Calculated properties

1. InPS3Se (P1): N12 E_form -0.31 eV/atom
2. ordered Ge0.75Sn0.25 (P-3m1): HSE06 hybrid DFT (remark: doubtful: it includes the strain energy of another functional's geometry) E_form 0.06 eV/atom
3. V3Ti2CN4 (P-6m2): MS-PBEl E_form -0.92 eV/atom
4. Ag2Zn3Al3 (R32): HSE06 hybrid DFT E_form -0.02 eV/atom
5. Ga2SiS (I-42d): r²SCAN+D4 E_form -0.36 eV/atom
6. BP (P6_3/mmc): DFT (PBEsol) E_form 0.67 eV/atom [experiment: BP (cubic, F-43m): formation enthalpy = -27.6 kcal/mol, or -0.598 eV/atom (298 K)]
7. CsRbK2O4 (C2): SCAN+rVV10 E_form -1.25 eV/atom
8. NbInO3 (P4mm): HSE06 hybrid DFT E_form -2.12 eV/atom
9. TaSr2RbO5 (Immm): DFT (PBEsol) E_form -2.81 eV/atom
10. TiAg2Ga (P63/mmc): DFT (PBEsol) E_form 0.01 eV/atom
11. AlPO4 (Cmmm): OFR2 E_form -2.37 eV/atom [experiment: AlPO4 (phase not stated): formation enthalpy = -1733.8 kJ/mol, or -2.9949 eV/atom (single crystal, 298 K)]
12. antiperovskite SnBa3O (Pm-3m): DFT (PBEsol) E_form -1.51 eV/atom